DFT results

quartz (SiO2) (P3221), K interstitial next to an Al dopant on a Si site (K_i–Al_Si), charge +1, spin 1/2, about C1 symmetry, nucleus: K with 8 O at 2.42 to 3.09 Å, part of the defect, 3.24 Å from the atom with the most spin by HSE06 (remark: HSE06, which gave the structure, may spread the hole too far) => e²qQ/h of ³⁹K -5.95 MHz, ηQ 0.29, N↑ − N↓ in the atom's Voronoi cell -0.001 electrons